Computed values

* slab model of the orthorhombic Pca21 ZrO2 (011) surface (free-standing, 8 cation layers), polar axis along c, clean surfaces, labeled by the as-cut polarization: r2SCAN+rVV10 (remark: not checked against measurements; the film left that phase as it relaxed, and what it became depends on the search) mean cation q_Bader (cation layer 7 from the +P face) 2.64 e, mean cation q_Bader (cation layer 8 from the +P face) 2.62 e
* α-cristobalite SiO2(101) with a surface fluorine density of 4.9 nm⁻², etch step (*O)2SiF2 + H2O(g) → (*O)SiF2(OH) + *OH (H2O breaking the Si-O back bond; once the site has reacted with 1 HF), A_cell = 1.63 nm²: HSE06-D3(BJ)//r2SCAN+rVV10 with a CCSD(T) cluster correction (remark: not checked against measurements) energy of adsorption before reaction (negative = favourable) -0.22 eV, energy change on forming the product from the separated reactants 0.06 eV
* Si(100)-(2×1), with one H on each dimer atom, etch step (*Si)SiF3 + H2O(g) → *SiH + SiF3(OH)(g) (H2O breaking the last Si-Si back bond; once the site has reacted with 2 HF), 1.18 nm² cell: ωB97M-V//r2SCAN+rVV10 (remark: not checked against measurements) adsorption energy of the reactant in the initial state, negative when bound -0.27 eV, reaction energy ΔE = E(separated products) − E(separated reactants) -1.12 eV, reaction energy before product desorption, relative to the separated reactants -1.51 eV, product desorption energy 0.39 eV
* C6H6* → cyclo[CCHCHCHCHCH]* + H* on the Ru(10-11) surface: RPBE//rev-vdW-DF2 (remark: not checked against measurements) reaction energy at infinite separation of the adsorbed species -0.03 eV
* aqueous Si-O hydrolysis of low-k OSG (cluster model Si(CH3)(OH)2-OSi(OH)3), associative reaction in pure water with 3 more waters included explicitly: PBE0-D3(BJ)/SMD//B3LYP-D4 (remark: this method missed its lab check) effective activation Gibbs energy at 25 °C (maximum rise above the lowest preceding minimum, reactants included) 99.4 kJ mol⁻¹, log10 of the pseudo-first-order Eyring rate constant per bond in s⁻¹ at 25 °C in pure water -4.6
* isolated slab with 8 metal-atom layers built from bulk P21/c HfO2 in the (-101) orientation, under +3% biaxial strain, clean surfaces: r2SCAN+rVV10 (remark: not checked against measurements) average bond distance in metal layer 1 counting inward from the surface (mean of top and bottom) 2.040 Å, average bond distance in metal layer 2 counting inward from the surface (mean of top and bottom) 2.140 Å, average bond distance in metal layer 3 counting inward from the surface (mean of top and bottom) 2.171 Å, average bond distance in metal layer 4 counting inward from the surface (mean of top and bottom) 2.143 Å
* H interstitial in low-density amorphous InGaZnO4 (4.75 g/cm³), 168-atom supercell, sample 4: DD-PBE0 (remark: a learned potential made the glass; the activation energy is too high, to judge by measurements) Em (long-range, from the deepest site), q = +1 1.63 eV
* F at the Σ9 (221)[1-10] symmetric tilt grain boundary in bcc Mo, interstitial, 1.12 solute atoms per nm²: r2SCAN + Landauer transport (remark: this method missed its lab check on pure metals' clean boundaries; may not be converged) impurity-induced excess boundary resistance (resistance × area) -0.010 fΩ m², resistance-area product 0.884 fΩ m², mean probability of electron backscattering at the interface 51.4 %, ballistic Landauer conductance per unit area 0.5816 ×10¹⁵ S/m²